DFT results

PET-MAD-S 1.6 (machine-learned potential) predicts that a neutral vacant gallium site in Ga2In4As5Sb (#3) (24-atom cell, from the pure elements) has a defect formation energy of 3.46 eV.
r2SCAN predicts that hafnium replacing zirconium (6-fold site) in AlZr3N2 (#194) (1 in 24) has a D(E) averaged from about 0.4 eV below to about 0.4 eV above EF of 0.410 states/eV per atom.